DFT results

* Bi1 Pd1 Sc1 Se3 (P21/m, #11): r2SCAN+rVV10 Se 4p orbital occupancy per atom 4.6, Se 4p-band center vs. VBM (occupied states) -2.85 eV
* C24H38N6O4P2PdS4 (P-1, #2): r2SCAN+rVV10 N 2p orbital occupancy per atom 3.8, N 2p-band center vs. VBM (occupied states) -4.69 eV, H 1s orbital occupancy per atom 0.7, H 1s-band center vs. VBM (occupied states) -5.36 eV, Pd 4d orbital occupancy per atom 9.0, Pd 4d-band center vs. VBM (occupied states) -2.05 eV
* HfCu2Ga2 (I4/mmm): r2SCAN Hf 5d orbital occupancy per atom 3.0, centroid of the occupied Hf 5d PDOS (EF = 0) -2.13 eV, Cu 3d orbital occupancy per atom 9.7, centroid of the occupied Cu 3d PDOS (EF = 0) -3.42 eV, Ga 4s orbital occupancy per atom 1.1, centroid of the occupied Ga 4s PDOS (EF = 0) -7.34 eV
* Al1 N3 Sc4 (P63/mmc, #194): r2SCAN Sc 3d orbital occupancy per atom 1.5, centroid of the occupied Sc 3d PDOS (EF = 0) -3.15 eV, Al 3p orbital occupancy per atom 2.4, centroid of the occupied Al 3p PDOS (EF = 0) -2.07 eV, N 2p orbital occupancy per atom 4.2, centroid of the occupied N 2p PDOS (EF = 0) -3.90 eV
* NaInGe2Cl8 (P-1): r2SCAN+rVV10 In 5s orbital occupancy per atom 0.8, In 5s-band center vs. VBM (occupied states) -6.77 eV, In 5p orbital occupancy per atom 1.4, Ge 4s orbital occupancy per atom 1.9, Ge 4s-band center vs. VBM (occupied states) -5.21 eV, Ge 4p orbital occupancy per atom 1.6
* Ga1 I4 K1 Na2 (P2/m, #10): r2SCAN+rVV10 K 3p orbital occupancy per atom 6.0, K 3p-band center vs. VBM (occupied states) -13.11 eV, Ga 4s orbital occupancy per atom 2.0, Ga 4s-band center vs. VBM (occupied states) -3.30 eV, Ga 4p orbital occupancy per atom 1.0, I 5p orbital occupancy per atom 5.6
* Ag2 Ca1 Pu1 S4 (I-4m2, #119): r2SCAN Ag 4d orbital occupancy per atom 9.8, centroid of the occupied Ag 4d PDOS (EF = 0) -3.65 eV, Pu 6d orbital occupancy per atom 2.3, Pu 5f orbital occupancy per atom 5.2, centroid of the occupied Pu 5f PDOS (EF = 0) -1.63 eV, S 3p orbital occupancy per atom 4.8
* B2 K1 O6 Ra1 Y1 (R3m, #160): r2SCAN K 3p orbital occupancy per atom 6.0, K 3p-band center vs. VBM (occupied states) -12.34 eV, Y 4d orbital occupancy per atom 1.2, Y 4d-band center vs. VBM (occupied states) -3.43 eV, B 2p orbital occupancy per atom 1.1, B 2p-band center vs. VBM (occupied states) -4.32 eV
* H1 La1 Ni1 Si1 (P4/nmm, #129): r2SCAN La 5d orbital occupancy per atom 2.1, centroid of the occupied La 5d PDOS (EF = 0) -2.81 eV, La 4f orbital occupancy per atom 0.2, centroid of the occupied La 4f PDOS (EF = 0) -2.16 eV, Ni 3d orbital occupancy per atom 8.9, centroid of the occupied Ni 3d PDOS (EF = 0) -2.34 eV
* Bi3 Co1 Zr5 (P63/mcm, #193): r2SCAN Bi 6p orbital occupancy per atom 3.5, centroid of the occupied Bi 6p PDOS (EF = 0) -3.65 eV
* As1 Co1 O6 Sr1 (P312, #149): r2SCAN+U Co 3d orbital occupancy per atom 6.8, Co 3d-band center vs. VBM (occupied states) -4.29 eV, As 4s orbital occupancy per atom 0.6, As 4s-band center vs. VBM (occupied states) -8.80 eV, As 4p orbital occupancy per atom 1.1, As 4p-band center vs. VBM (occupied states) -5.04 eV
* Ag5 Al4 Ba2 Ga1 (Amm2, #38): r2SCAN Ba 5p orbital occupancy per atom 6.0, centroid of the occupied Ba 5p PDOS (EF = 0) -13.97 eV, Ag 4d orbital occupancy per atom 9.8, centroid of the occupied Ag 4d PDOS (EF = 0) -5.40 eV, Ga 4s orbital occupancy per atom 1.2, centroid of the occupied Ga 4s PDOS (EF = 0) -6.44 eV